First-principles data

- indium gallium zinc oxide (R3m), oxygen monovacancy (V_O), modeled as an ordered structure, defect of charge +2 at the oxygen site surrounded by 1 Zn and 3 In atoms: r2SCAN + T-matrix (remark: not checked against measurements; the defect's scattering is probably a little low; a charged defect's resonance can depend on the cell's size; the real, disordered material conducts heat much less well; a lower structure may have been missed; this charge state may not be the stable one) lowest resonant phonon-scattering frequency (sharp or broad, from the scattering phase shifts) 2.3 THz
- 4H-silicon carbide, W_{i}, 4H, neutral charge state: r2SCAN + T-matrix (remark: not checked against measurements) lowest resonant phonon-scattering frequency (sharp or broad, from the scattering phase shifts) 4.2 THz